Crystal & Symmetry & Method & Result \\
\hline
Sc$_{8}$C$_{3}$OSe$_{3}$ & R-3m & DFT-r2SCAN & electric field gradient (EFG) V$_{zz}$ at carbon nuclei -0.30 ×10²¹ V/m²; η of the EFG at C 0.71; electric field gradient (EFG) V$_{zz}$ at oxygen nuclei -0.77 ×10²¹ V/m²; η of the EFG at O 0.00; modulus of the oxygen nuclear quadrupole coupling e²Qq/h 0.474 MHz; position of the highest-frequency peak in the oxygen NQR spectrum 0.142 MHz \\
SrY7 & Fm-3m & DFT-r2SCAN & C$_{11}$ 50.2 GPa; C$_{12}$ 26.0 GPa; C$_{44}$ 32.8 GPa \\
CaLaN$_{4}$ & C2 & DFT-r2SCAN & Fermi-level density of states 0.47 per eV per atom \\
Ag$_{3}$CmS$_{3}$ & R-3 & DFT-r2SCAN & abs(m$_{s}$) on Cm (SOC) 6.50 μB \\
LaNi4Pt & Cmmm & DFT-r2SCAN & resistivity–mean free path product along the worst axis 14.6 ×10⁻¹⁶ Ω m²; spin polarization of the current 5 % \\
Sc$_{4}$MgPdAl$_{2}$ & R-3m & DFT-r2SCAN & bare intraband plasma frequency ħω_p 2.65 eV; lowest plasmon frequency 13.28 eV; plasmonic quality factor −ε$_{1}$/ε$_{2}$ at 633 nm 0.12; solar-weighted absorptance of an optically thick sample 45 %; visible light transmittance of a 10 nm film 28 %; hyperbolic window width 0.00 eV \\
Na$_{3}$PO$_{4}$·3H$_{2}$O & R3 & r2SCAN shifted to the HSE06 gap & long-wavelength refractive index 1.52; optical dielectric constant 2.30; refractive index at 589 nm 1.53; static electronic birefringence 0.018; Δn at 589 nm 0.019; Abbe number (ν$_{d}$) 80 \\
K$_{2}$PaSbO$_{6}$ & P4/mmm & DFT-HSE06 & theoretical E$_{g}$ 4.00 eV \\
KAg2YCl6 & R3 & r2SCAN+rVV10 & E$_{hull}$ 45 meV/atom; cohesion energy 3.74 eV/atom; crystallographic density D$_{x}$ 3.47 g/cm³ \\
C$_{13}$H$_{10}$ClNO$_{3}$S & P-1 & r2SCAN+rVV10 & bulk modulus B 14 GPa \\
Fe2O3 & Ia-3 & r2SCAN+U & C$_{11}$ 313 GPa; C$_{12}$ 146 GPa; C$_{44}$ 83.2 GPa \\
MgNiIn & Pnma & DFT-r2SCAN & Drude plasma frequency 4.43 eV; root mean square (RMS) electron velocity on the Fermi surface 6.05 ×10⁵ m/s; figure of merit ρ$_{0λ}$ 15.7 ×10⁻¹⁶ Ω m²; lowest plasma frequency ω$_{p}$ 3.73 eV; highest plasma frequency ω$_{p}$ in any direction 5.33 eV; ρ$_{0λ}$ along the best axis 10.5 ×10⁻¹⁶ Ω m² \\
Na$_{2}$HgZnF$_{8}$ & P-1 & DFT-r2SCAN & E$_{hull}$ 32 meV/atom; cohesion energy 3.01 eV/atom; crystallographic density D$_{x}$ 4.62 g/cm³; spin-orbit-corrected formation energy per atom -2.087 eV/atom \\
ZrRuIrSn & I-4m2 & DFT-r2SCAN & number of electrons in occupied 4d states per Zr atom 3.0; mean energy of the filled zirconium 4d states measured from the Fermi level -3.26 eV; number of electrons in occupied 4d states per Ru atom 7.5; mean energy of the filled ruthenium 4d states measured from the Fermi level -2.32 eV; number of electrons in occupied 5d states per Ir atom 8.1; mean energy of the filled iridium 5d states measured from the Fermi level -3.24 eV \\
ZrRuTe & F-43m & DFT-r2SCAN & theoretical slope of the minimum direct gap vs. ln(V/V$_{0}$) -8.14 eV; hydrostatic bulk modulus 151 GPa \\
TbRhGe & Pnma & DFT-r2SCAN & imaginary dielectric function ε$_{2}$ (interband only) at 3 eV 12; imaginary dielectric function ε$_{2}$ (interband only) at 5 eV 8.3 \\